Within r2SCAN-D4//ωB97X-D3(BJ), the gas-phase dissociation AlMe(NH3) → Al(NH3) + CH3 (remark: not checked against measurements; a structure keeps a stray imaginary mode) is found to have a bond dissociation energy at 0 K of 2.73 eV.
Within B2GP-PLYP-D3(BJ)//ωB97X-D3(BJ), the dissociation of VOBr2 into VBr2 and O in the gas phase (remark: not checked against measurements) is found to have a bond dissociation energy at 0 K of 6.20 eV.
the gas-phase dissociation Ge(NHMe)(NEtMe) → Ge(NHMe) + NEtMe was studied in r2SCAN-D4//ωB97X-D3(BJ) (remark: not checked against measurements), where its bond dissociation energy at 0 K equals 2.82 eV.
Within r2SCAN-D4//ωB97X-D3(BJ), the gas-phase dissociation CHF2CHF → CHF=CHF + F (parent molecule: 1,2,2-trifluoroethyl radical) (remark: not checked against measurements) is found to have a bond dissociation energy at 0 K of 2.62 eV.
the gas-phase dissociation InH3(SMe2) → InH3 + Me2S was studied in ωB97M-V//ωB97X-D3(BJ) (remark: not checked against measurements), where its bond dissociation energy at 0 K equals 0.64 eV.
the gas-phase dissociation MoO2Br → MoO2 + Br was studied in ωB97M-V//ωB97X-D3(BJ) (remark: not checked against measurements), where its bond dissociation energy at 0 K equals 3.82 eV.
Within CCSD(T)//ωB97X-D3(BJ), the gas-phase dissociation TiCl(OH) → TiCl + OH (remark: not checked against measurements) is found to have a bond dissociation energy at 0 K of 5.49 eV.
Within PBE0-D3(BJ)//ωB97X-D3(BJ), the gas-phase dissociation SiMe2F → SiMe2 + F (remark: not checked against measurements) is found to have a bond dissociation energy at 0 K of 5.54 eV.
the loss of NSi2H6 from SiH2(NSi2H6) to give SiH2 in the gas phase was studied in ωB97M-V//ωB97X-D3(BJ) (remark: not checked against measurements), where its bond dissociation energy at 0 K equals 3.60 eV.
Within B2GP-PLYP-D3(BJ)//ωB97X-D3(BJ), the dissociation of GaH(NH2) into Ga(NH2) and H in the gas phase (remark: not checked against measurements) is found to have a bond dissociation energy at 0 K of 1.24 eV.
the gas-phase dissociation EtCOOH → C2H5 + HOCO (parent molecule: propionic acid) was studied in B2GP-PLYP-D3(BJ)//ωB97X-D3(BJ) (remark: not checked against measurements), where its bond dissociation energy at 0 K equals 3.92 eV.
Within PBE0-D3(BJ)//ωB97X-D3(BJ), the loss of OH from MoCl4(OH) to give MoCl4 in the gas phase (remark: not checked against measurements) is found to have a bond dissociation energy at 0 K of 2.43 eV.